## AlN:In (50 cat%), layered hexagonal structure with the layers fixed flat, no applied stress, one SQS realization with cell contents Al24In24N48
r2SCAN+rVV10 results
effective coordination number of Al: 4.0
mean bond length of Al: 1.960 Å
effective coordination number of In: 4.4
mean bond length of In: 2.173 Å
effective coordination number of N: 3.9
mean bond length of N: 2.043 Å